Calculated properties

Compound  Symmetry  Case  Theory  Calculated band gap [eV]
ZnSiS3  Cc  -1.5% uniaxial strain along [001]  PBE0@PBE  4.22
PbZnS2  R-3m  at 6 GPa  GGA-PBEsol  0.00